When the band of the scissor of NH2 bonded to Si (7 modes per cell) at the reacting site before the step N-H* + HfI4 → N-HfI3* + HI on (0001) face of beta-Si₃N₄ carrying 6.0 NH₂ sites and 6.0 NH sites per nm² (1.5 nm² cell) is calculated with rev-vdW-DF2 (remark: not checked against measurements), the IR band intensity per simulation cell (electric field along the surface normal) is 210 km/mol. We ran GGA-PBEsol on the band of the Ir-H stretch of IrH bonded to 9 Ir (one mode per cell) at the reacting site after the step Pt(MeCp)Me3 → C9H15Pt* + H* (Pt(MeCp)Me3 dissociates at a C-H bond of the ring's methyl) on Ir(111), with a quarter layer of O in fcc hollows (2×2) (1.0 nm² cell) (remark: not checked against measurements; the product may have lower forms) and found that its IR band intensity per simulation cell (electric field along the surface normal) is 0.5 km/mol. When the band of the Si-O stretch of O bonded to Si and Sn (mixed with the Sn-O stretch of O bonded to Si and Sn; one mode per cell) at the reacting site after the step Sn-O-H* + HfCl4 → Sn-O-HfCl3* + HCl (earlier: SnCl4 binds at O-H and loses Cl as HCl, then H2O replaces the grafted group's Cl with OH, releasing HCl (three times)) on α-cristobalite SiO₂(101) with a single-silanol density of 4.9 nm⁻² (1.6 nm² cell) is calculated with GGA-PBEsol (remark: not checked against measurements; the product may have lower forms; rough, from few k-points), the IR intensity per cell summed over both in-plane directions is 98 km/mol. We ran r2SCAN+rVV10 on the band of the Mo-O stretch of O bonded to Mo (one mode per cell) at the reacting site after the step MoO2Cl* → MoO2* + Cl* (earlier: MoO2Cl2 dissociates at its bond to Cl) on clean (0001) surface of ruthenium (1.0 nm² cell) (remark: not checked against measurements; the product may have lower forms) and found that its IR band intensity per simulation cell (electric field along the surface normal) is 83 km/mol. When the band of the symmetric C-H stretch of CH3 bonded to Si (3 modes per cell) at the reacting site after the step SiMe3Cl → SiMe3* + Cl* on bare TiN(100) (1.2 nm² cell) is calculated with r2SCAN+rVV10 (remark: not checked against measurements; the product may have lower forms), the IR band intensity per simulation cell (electric field along the surface normal) is 0.1 km/mol. We ran GGA-PBEsol on the band of the C-H stretch of CH3 bonded to N (the 2nd highest in wavenumber of 3 such; 2 modes per cell) at the reacting site after the step Hf(NMe2)4 → Hf(NMe2)3* + NMe2* on clean Ge(100)-p(2×2) with buckled dimers (1.3 nm² cell) (remark: not checked against measurements; another conformer than in r2SCAN+rVV10; the product may have lower forms) and found that its IR band intensity per simulation cell (electric field along the surface normal) is 2.6 km/mol. We ran r2SCAN+rVV10 on the band of the torsion of CH3 bonded to three Mo (mixed with the rock of CH3 bonded to three Mo; one mode per cell) at the reacting site after the step AlMe3 → AlMe2* + Me* on clean (110) surface of molybdenum (1.1 nm² cell) (remark: not checked against measurements; the product may have lower forms) and found that its IR band intensity per simulation cell (electric field along the surface normal) is 0.0 km/mol. We ran rev-vdW-DF2 on the band of the C-C stretch of CH bonded to two C and Hf (mixed with the rock of CH3 bonded to N; the lower in wavenumber of 2 such; one mode per cell) at the reacting site after the step HfCp(NMe2)3 → Hf(C5H5)(NMe2)2* + NMe2* on clean Si(100)-p(2×2) with buckled dimers (1.2 nm² cell) (remark: not checked against measurements; the product may have lower forms) and found that its IR band intensity per simulation cell (electric field along the surface normal) is 0.0 km/mol. When the band of the C-C stretch of CH2 bonded to C and Ru (mixed with the C-C stretch of CH3 bonded to C; the lower in wavenumber of 2 such; one mode per cell) at the reacting site after the step Ru(dmbd)(CO)3 → Ru(dmbd)(CO)2* + CO (dmbd = 2,3-dimethylbutadiene) on (0001)-oriented α-Al₂O₃ with a hydroxylated surface (15.3 bridging OH sites/nm²) (1.4 nm² cell) is calculated with rev-vdW-DF2 (remark: not checked against measurements; the product may have lower forms), the IR band intensity per simulation cell (electric field along the surface normal) is 3.7 km/mol. When the band of the antisymmetric Mo-C stretch of C bonded to Mo and O (the lower in wavenumber of 2 such; 2 modes per cell) at the reacting site after the step Mo(CO)6 → Mo(CO)5* + CO on (1̄11) facet of monoclinic HfO₂ hydroxylated to 2.3 terminal and 2.3 bridging OH sites per nm² (1.3 nm² cell) is calculated with GGA-PBEsol (remark: not checked against measurements; the product may have lower forms), the IR band intensity per simulation cell (electric field along the surface normal) is 0.7 km/mol. We ran GGA-PBEsol on the band of the antisymmetric Hf-N stretch of N bonded to two C and Hf (mixed with the torsion of CH3 bonded to N; skeletal bend at N bonded to two C and Hf; 2 modes per cell) at the reacting site after the step C-H* + Hf(NMe2)4 → C-Hf(NMe2)3* + HNMe2 on diamond(111) with each topmost C atom bonded to one H atom (0.9 nm² cell) (remark: not checked against measurements; the product may have lower forms; less sure, as it couples to atoms that were held; rough, from few k-points) and found that its IR intensity per cell summed over both in-plane directions is 46 km/mol. When the band of the C-H stretch of CH3 bonded to N (the highest in wavenumber of 3 such; 3 modes per cell) at the reacting site after the step O-H* + Hf(NMe2)4 → O-Hf(NMe2)3* + HNMe2 on MgO(111) hydroxylated to 13.1 bridging OH per nm² (0.9 nm² cell) is calculated with rev-vdW-DF2 (remark: not checked against measurements; the product may have lower forms), the IR band intensity per simulation cell (electric field along the surface normal) is 9.0 km/mol. We ran GGA-PBEsol on the band of the rock of CH3 bonded to Si (mixed with the antisymmetric Si-C stretch of CH3 bonded to Si; the 2nd highest in wavenumber of 3 such; 2 modes per cell) at the reacting site after the step O-H* + SiMe3(NMe2) → O-SiMe3* + HNMe2 on hydroxylated bixbyite-type Y₂O₃(111) (3.1 bridging OH nm⁻²) (1.9 nm² cell) (remark: not checked against measurements; the product may have lower forms) and found that its IR band intensity per simulation cell (electric field along the surface normal) is 6.6 km/mol. We ran rev-vdW-DF2 on the band of the skeletal bend at Si bonded to three C and three W (mixed with the W-C stretch of CH3 bonded to Si and W; symmetric W-Si stretch of Si bonded to three C and three W; one mode per cell) at the reacting site after the step SiMe3(NMe2) → SiMe3* + NMe2* on clean (110) surface of tungsten (1.1 nm² cell) (remark: not checked against measurements; the product may have lower forms) and found that its IR band intensity per simulation cell (electric field along the surface normal) is 4.6 km/mol. We ran rev-vdW-DF2 on the band of the antisymmetric Al-O stretch of O bonded to three Al (the lower in wavenumber of 2 such; one mode per cell) at the reacting site after the step MoO2Cl2 → MoOCl2* + O* on clean (111) surface of aluminum (1.1 nm² cell) (remark: not checked against measurements; the product may have lower forms) and found that its IR band intensity per simulation cell (electric field along the surface normal) is 0.0 km/mol. When the band of the La-O stretch of O bonded to Hf and three La (the higher in wavenumber of 2 such; one mode per cell) at the reacting site after the step O-H* + O-HfCl3* → (O)2HfCl2* + HCl (earlier: HfCl4 binds at O-H and loses Cl as HCl) on (0001)-oriented hexagonal La₂O₃ with a hydroxylated surface (OH coverage: 10.0 nm⁻²) (1.2 nm² cell) is calculated with GGA-PBEsol (remark: not checked against measurements; one of several forms of this termination; the product may have lower forms; less sure, as it couples to atoms that were held), the IR band intensity per simulation cell (electric field along the surface normal) is 17 km/mol.